| crystal | symmetry | method | remark | conduction-band effective mass [m_e] |
|---|---|---|---|---|
| HfSnPtSe3S3 | P1 | DFT (r2SCAN) | doubtful | 0.68 |
| Ga5NP4 | Imm2 | r2SCAN+rVV10 | - | 0.14 |
| Ba4SrTe5 | I4/mmm | DFT (PBEsol) | doubtful | 0.36 |
| Sr2CaBN3 | P4/mmm | PBEsol+SOC | - | 0.29 |
| InGaSe3 | Cmc21 | PBEsol+D3(BJ) | - | 0.11 |
| K4Na2PAs | P-6m2 | DFT (PBEsol) | - | 0.11 |
| KNaTeBr2Cl4 | C2 | DFT (r2SCAN) | - | 1.18 |
| P2Te2S | R-3m | vdW-DF-cx | doubtful | 0.10 |